Calculated properties

| formula | symmetry | method | result |
|---|---|---|---|
| monoclinic CsTiSbO$_{4}$ | P2$_{1}$/m | HSE06 | calculated bandgap 4.33 eV |
| tetragonal Sc$_{4}$TiN$_{4}$ | I4/m | r2SCAN | magnitude of the Ti quadrupole coupling constant 50.4 MHz; highest pure quadrupole resonance frequency of titanium 10.8 MHz; EFG tensor eigenvalue V$_{zz}$ for N -1.42 ×10²¹ V/m²; quadrupole asymmetry parameter for nitrogen 0.28; magnitude of the N quadrupole coupling constant 0.700 MHz; highest pure quadrupole resonance frequency of nitrogen 0.574 MHz |
| BaMgS2 | Pmmn | r²SCAN+rVV10 | electron effective mass m$_{n}$* (density of states) 0.52 m_e; effective DOS N$_{c}$ (T = 300 K) 9.5e+18 cm⁻³; energy difference between the first and second conduction bands 0.90 eV; effective mass of holes 0.84 m_e; m$_{h}$* (DOS) 0.84 m_e; effective density of states at the valence band edge at 300 K 1.9e+19 cm⁻³ |
| rhombohedral TiVC$_{2}$ | R$\bar{3}$m | r2SCAN | EFG tensor eigenvalue V$_{zz}$ for Ti 0.90 ×10²¹ V/m²; quadrupole asymmetry parameter for titanium 0.00; magnitude of the Ti quadrupole coupling constant 5.38 MHz; highest pure quadrupole resonance frequency of titanium 1.15 MHz; EFG tensor eigenvalue V$_{zz}$ for V -1.38 ×10²¹ V/m²; quadrupole asymmetry parameter for vanadium 0.00 |